## MnNi2F6 [P312]
PBE results
calculated E_g^dir: 0.95 eV

## Ni4MnGe [C2/m]
r2SCAN+rVV10 results
atomic volume: 11.2 Å³/atom

## rocksalt BaO [Fm-3m]
r2SCAN, quasi-harmonic to first order results
mean linear thermal expansion coefficient at 300 K from r2SCAN: 15.2 ×10⁻⁶ K⁻¹
mean linear CTE (300–1000 K, r2SCAN): 15.7 ×10⁻⁶ K⁻¹
mode-averaged Grüneisen parameter at 300 K calculated with the r²SCAN functional: 1.86
r2SCAN thermal pressure coefficient at 300 K: 3.39 MPa/K
expt.: linear thermal expansion coefficient = 17.8 10⁻⁶/K (B1, 293 to 1148 K), Grüneisen parameter = 1.56

## Fe2ThSi2 [Fmmm]
r2SCAN results
magnetic moment: 0.00 μB per atom

## Ba2MgHg3Bi4 [P-4m2]
r2SCAN+rVV10 results
formation enthalpy: -0.49 eV atom⁻¹

## FeP2O7 [P2_1]
r2SCAN+U results
atomic volume: 13.5 Å³/atom

## NpCoGa5 [P4/mmm]
PBEsol results
magnetic moment: 0.00 μB per atom

## CrO [P4_2/m]
r2SCAN+U results
formation enthalpy: -1.83 eV atom⁻¹

## Ru3Sc3PS2 [P-62m]
PBE results
formation enthalpy: -1.08 eV atom⁻¹

## CsHP2O6 [C2]
r2SCAN results
formation enthalpy: -2.19 eV atom⁻¹

## Sn3La6I2Cl4 [P-3m1]
r2SCAN+rVV10 results
formation enthalpy: -1.78 eV atom⁻¹

## Cr2S3 [R3]
r2SCAN results
magnetic moment: 0.00 μB per atom

## C4H2S4 [P1]
rev-vdW-DF2 results
calculated energy band gap: 0.38 eV

## PdMgCsF5 [Cmcm]
r2SCAN+rVV10 results
magnetic moment: 0.00 μB per atom

## Be6CuMn2 [P-3m1], spin-restricted
r2SCAN results
shear modulus G: 150 GPa
E: 347 GPa

## SnTlF3 [Cm]
HSE06 results
calculated energy band gap: 4.11 eV

## CdHgSb2 [P2_12_12_1]
r2SCAN results
formation enthalpy: -0.04 eV atom⁻¹

## In2BaTe4 [I422]
r2SCAN with spin-orbit coupling results
α_R (CBM, r2SCAN): 0.05 eV Å
valley splitting at the valence band maximum (r2SCAN): 0.000 meV

## NbTiF8 [Cmmm]
r2SCAN results
mass density: 3.80 g/cm^3
energy relative to the most stable decomposition products: 40 meV/atom
E_coh: 5.24 eV atom⁻¹

## LiScCu2Sb2 [P-3m1]
r2SCAN results
magnetic moment: 0.00 μB per atom

## low-pressure Mg3BN3
PBEsol results
formation enthalpy: -0.90 eV atom⁻¹

## NdCu2Si2 [I4/mmm]
r2SCAN results
formation enthalpy: -0.63 eV atom⁻¹

## CoNiSb2 [P-3m1]
r2SCAN+rVV10 results
calculated energy band gap: 0.00 eV

## Mo3S4 [P-1]
r2SCAN results
formation enthalpy: -0.76 eV atom⁻¹